First-principles data

F-terminated amorphous HfO2 (6.7 F nm⁻²), reaction Ru(EtCp)2 → Ru(EtCp)* + EtCp* (Ru(EtCp)2 = bis(ethylcyclopentadienyl)ruthenium) at a full inhibitor layer of aniline (bound by aniline → aniline*; 3.3 per nm²), A = 1.19 nm² per cell / HSE06-D3(BJ)//r2SCAN+rVV10 (remark: not checked against measurements; from a constrained structure, not a true saddle; one patch of a glass that a learned potential made; the slab has a lower form) / transition-state energy (relative to the separated reactants) 4.06 eV / activation barrier (from the adsorbed state) 4.95 eV
clean (111) surface of copper, reaction CoCp(CO)2 → C7H4CoO2* + H* (by C-H scission; CoCp(CO)2 = dicarbonyl(cyclopentadienyl)cobalt), A = 0.88 nm² per cell / optB88-vdW//r2SCAN+rVV10 (remark: r2SCAN+rVV10 missed its lab check on barriers) / transition-state energy (relative to the separated reactants) 0.46 eV
bare W(110), reaction Mo(cht)(CO)3 → C10H7MoO3* + H* (by C-H scission; Mo(cht)(CO)3 = tricarbonyl(cycloheptatriene)molybdenum) at a full inhibitor layer of butanethiol (bound by BuSH → C4H9S* + ½ H2; 6.1 per nm²), 1.48 nm² cell / optB88-vdW//r2SCAN+rVV10 (remark: not checked against measurements; from a constrained structure, not a true saddle; the inhibitors move aside, over an unknown barrier) / transition-state energy (relative to the separated reactants) 7.29 eV / shift of the transition-state energy by the inhibitor (inhibited less uninhibited surface, each at its best site) 12.01 eV
bare Ru(0001), reaction Ir(acac)3 → C15H20IrO6* + H* (by C-H scission; Ir(acac)3 = tris(acetylacetonato)iridium), 1.57 nm² cell / rev-vdW-DF2//r2SCAN+rVV10 (remark: r2SCAN+rVV10 missed its lab check on barriers) / transition-state energy (relative to the separated reactants) -2.45 eV
bare cubic-phase TaN(100) with a distortion, reaction Ta(NMe2)5 → Ta(NMe2)4* + NMe2* (Ta(NMe2)5 = pentakis(dimethylamido)tantalum), A = 1.54 nm² per cell / RPBE//r2SCAN+rVV10 (remark: r2SCAN+rVV10 missed its lab check on barriers; a higher saddle may lie on the way; a structure isn't fully relaxed; its electronic state is in doubt; the ideal slab's distortion is peculiar to this cell; the saddle covers only part of the step; the saddle may be that of another motion) / transition-state energy (relative to the separated reactants) 1.42 eV / largest barrier from a minimum on the path itself 1.53 eV
methylated amorphous SiO2 with 2.8 Si-CH3/nm² and 1.4 OH/nm² (model of SiOCH), reaction O-H* + Si(nBu)(OH)3 → O-Si(nBu)(OH)2* + H2O (Si(nBu)(OH)3 = butyltrihydroxysilane), A = 1.45 nm² per cell / ωB97M-V//r2SCAN+rVV10 with a CCSD(T) cluster correction (remark: r2SCAN+rVV10 missed its lab check on barriers; one patch of a glass that a learned potential made; the slab may have a lower form) / transition-state energy (relative to the separated reactants) 0.32 eV
clean (110) surface of molybdenum, reaction MoF6 → MoF4* + F* + F* at a full inhibitor layer of ethanol (bound by EtOH → C2H5O* + ½ H2; 5.9 per nm²), less one molecule per cell,, A = 1.54 nm² per cell / rev-vdW-DF2//r2SCAN+rVV10 (remark: not checked against measurements; the inhibitors move aside, over an unknown barrier; the reference layer relaxed to a lower form) / transition-state energy (relative to the separated reactants) -2.32 eV / activation barrier (from the adsorbed state) 0.68 eV / reaction energy (from the separated reactants to the adsorbed products) -3.23 eV
bare TiN(100), reaction [C2H5O]* + Mo(cht)(CO)3 → [C2H5O]Mo(cht)(CO)2* + CO (Mo(cht)(CO)3 = tricarbonyl(cycloheptatriene)molybdenum) at a full inhibitor layer of ethanol (bound by EtOH → C2H5O* + ½ H2; 6.7 per nm²), 1.78 nm² cell / r2SCAN+rVV10 (remark: not checked against measurements; from a constrained structure, not a true saddle) / transition-state energy (relative to the separated reactants) 4.17 eV
amorphous Al2O3 surface bearing 7.2 OH groups per nm², reaction Mo(CO)6 → Mo(CO)5* + CO at a full inhibitor layer of trimethoxy(phenyl)silane (bound by SiPh(OMe)3 + H* → SiC8H11O2* + CH4O; 1.8 per nm²), A = 1.11 nm² per cell / ωB97M-V//r2SCAN+rVV10 (remark: not checked against measurements; one patch of a glass that a learned potential made; the slab has a lower form) / transition-state energy (relative to the separated reactants) 1.11 eV / activation barrier (from the adsorbed state) 1.83 eV / reaction energy (from the separated reactants to the adsorbed products) 1.03 eV / reaction energy (from the separated reactants to the separated products) 0.62 eV